First-principles data

[WC] BaBrSe (space group Immm) (remark: doubtful: it includes the strain energy of another functional's geometry): E_f = -1.86 eV per atom
[RPA@r2SCAN] C2V2Zr (space group Immm): E_f = -0.68 eV per atom
[HSE] Hg3S2Se (space group R3m) (remark: doubtful: it includes the strain energy of another functional's geometry): E_f = -0.24 eV per atom
[r²SCAN] Cu2SiSe3 (space group Cmc21): E_f = -0.35 eV per atom